Computed values

DFT (r2SCAN) predicts that an In atom (bonded to 6 O; 2.61 Å from the defect) at interstitial H (charge +1; as a hydroxyl; nearest metals Ga at 2.3 Å, Ga at 2.5 Å, Ga at 2.5 Å, In at 2.6 Å and Zn at 3.0 Å) in amorphous oxide with a metal composition of In:Ga:Zn = 2:2:1 (remark: not checked against measurements; a learned potential made the glass; without the cell's charged background, about 0.2 eV higher per unit of positive charge; with the core hole its sign may differ) has an initial-state contribution to the In 1s binding energy shift from the average over In atoms in the defect-free film of 0.12 eV and an initial-state chemical shift of the In 1s XPS binding energy from the same atom's defect-free value of 0.14 eV. r²SCAN ΔSCF on HSE06 geometries gives a Si atom (bonded to 3 O at 1.70 to 1.75 Å and 1 Hf at 2.90 Å; 1.4 Å from the defect's centre; 0.6 Å into the amorphous SiO2 from the interface) at an O vacancy (charge -1; spin moment 1 μB; 0.2 Å into the monoclinic HfO2 from the interface) in a stack of m-HfO2(001) on a-SiO2 (remark: atoms' shifts narrowly missed their lab check; one small model of the interface; the mean of any spin-split line; the frozen core made Si's shifts 12% too large in test molecules) a XPS binding-energy shift of Si 2p from the same atom's defect-free value of -2.10 eV. rev-vdW-DF2 predicts that the band of the umbrella of SiH3 bonded to O (mixed with the Si-O stretch of O bonded to Hf and Si; antisymmetric Hf-O stretch of O bonded to Hf and Si; the higher in wavenumber of 2 such; one mode per cell) at the reacting site after the step Hf-O-H* + SiH3(NiPr2) → Hf-O-SiH3* + HNiPr2 (earlier: HfCl4 binds at O-H and loses Cl as HCl, then H2O replaces the grafted group's Cl with OH, releasing HCl (three times)) on α-cristobalite SiO2(101) with 4.9 single silanols per nm² (1.6 nm² cell) (remark: not checked against measurements; the product may have lower forms) has an infrared intensity I_⊥ (per cell, field perpendicular to the surface plane) of 340 km/mol. scalar-relativistic PBE0 predicts that an isolated neutral Ba–Tl atom pair (spin-polarized (unrestricted), lowest state found) (remark: unlike r2SCAN's) has a net number of unpaired electrons at 0.8 Å of 5 and a net number of unpaired electrons at 1 Å of 3. ωB97M-V//ωB97X-D3(BJ) gives the gas-phase bond fission of BH2(CF3) yielding BH(CF3) + H (remark: not checked against measurements) a bond strength (BDE, 0 K) of 4.61 eV. PBEsol + transition-state theory with r²SCAN vibrations predicts that RhSi (Pnma) (0.2 at.% excess Si) (remark: the same calculation in r2SCAN missed its lab check on diffusion in compounds; a lower path may exist) has an Arrhenius activation energy of the b-axis mass-transport diffusion coefficient of complete formula units (not a tracer coefficient) at 300 °C of 2.93 eV, a base-10 logarithm of the formula-unit diffusion coefficient for net, non-tracer transport along [010], in cm²/s, at 100 °C of -43.7, a base-10 logarithm of the formula-unit diffusion coefficient for net, non-tracer transport along [010], in cm²/s, at 300 °C of -29.9 and a base-10 logarithm of the formula-unit diffusion coefficient for net, non-tracer transport along [010], in cm²/s, at 400 °C of -26.1. scalar-relativistic r²SCAN predicts that an isolated neutral Ni–Pb atom pair (lowest-energy state found, μ > 0 for Pb(δ+) polarity) has a dipole moment μ at an interatomic distance of 0.35 Å of -2.49 D, a dipole moment μ at an interatomic distance of 0.4 Å of -1.80 D, a dipole moment μ at an interatomic distance of 0.45 Å of -2.65 D, a dipole moment μ at an interatomic distance of 0.5 Å of -3.16 D, a dipole moment μ at an interatomic distance of 0.6 Å of -1.77 D and a dipole moment μ at an interatomic distance of 0.7 Å of -0.40 D. harmonic transition-state theory on rev-vdW-DF2 predicts that CH3CH2CH3(ads) → CH3CH2CH2(ads) + H(ads) on the Mo(321) surface (remark: this method missed its lab check on barriers) has a log10(k_1/s⁻¹), forward step, T = 200 °C of 8.9, a log10(k_1/s⁻¹), forward step, T = 300 °C of 9.5, a log10(k_1/s⁻¹), forward step, T = 400 °C of 10.0, a log₁₀(k_−1/s⁻¹), reverse step, per site with θ = 1 for each reacting adsorbate, T = 300 °C of 0.8 and a log10 of the reaction probability per gas-surface collision at 300 °C of -2.4.